crystal & symmetry & case & method & result \\
\hline
C7H7LiO4 & P21/c & N on O's site, site 4e at 0.24 0.05 0.25 & r2SCAN+rVV10 with HSE06 band edges & unpaired-spin count for q = +1 0.00; unpaired-spin count for q = 0 1; unpaired-spin count for q = -1 0.00 \\
Nb3Te0.25Ga0.75 & Pm-3n & random solid solution & r2SCAN & heat of mixing -6.3 meV atom⁻¹; interaction parameter Ω -0.134 eV per shared site; calculated density 8.60 g/cc; relative volume deviation from Vegard's law 0.2 % \\
stannite Cu2CdSnS4 & - & hydrogen interstitial defect (H_i) & r2SCAN with HSE06 band edges & trap level E_t − E_v (1+/0) 1.05 eV; trap depth E_c − E_t (1+/0) 0.01 eV \\
orthorhombic CsCN7 & P212121 & (110) surface plane, N-terminated, with N (out of CsN), 2 N (out of CN4), 2 N (out of 3 N), C, CsN, N (out of 3 N), CN2 (out of CN4), Cs (out of CsN), N and N beneath, from the bulk band edges & r2SCAN & electron affinity χ 2.46 eV \\